[r2SCAN+rVV10] bare amorphous Al2O3, Si atom (bonded to N and 3 C) of intact adsorbed SiMe3(NMe2), coverage 0.90 per nm² (remark: one small patch, and a learned potential made the glass; at best metastable, as a reacted form is lower): Si–N bond length = 1.83 Å, shortest Si-C bond distance = 1.86 Å, longest Si–C bond = 1.87 Å, height along the surface normal, measured from the adsorbate-free slab's topmost heavy atom = 2.7 Å
[r2SCAN+rVV10] bare β-Ga2O3(010), Si atom (bonded to 2 N and 2 C) of intact adsorbed SiMe2(NMe2)2, coverage 0.73 per nm² (remark: the surface is metastable, as it has a lower form; at best metastable, as a reacted form is lower): Si–N bond length = 1.83 Å, shortest Si-C bond distance = 1.85 Å, longest Si–C bond = 1.88 Å, height along the surface normal, measured from the adsorbate-free slab's topmost heavy atom = 2.7 Å
[r2SCAN+rVV10] clean Ti(0001) surface, Si atom (in C4H10NSi; bonded to N and 2 C, and to 2 Ti of the surface) of reacted SiMe2(NMe2)2 (split into C4H10NSi (on Ti), 2 × H (on Ti) and C2H6N (on Ti)), θ = 0.84 nm⁻² (remark: other products may be lower): Si–N bond length = 1.73 Å, shortest Si-C bond distance = 1.91 Å, longest Si–C bond = 1.96 Å, shortest Si–Ti_surf bond distance = 2.56 Å, maximum Si–Ti bond distance to the substrate = 2.58 Å, height along the surface normal, measured from the adsorbate-free slab's topmost heavy atom = 2.0 Å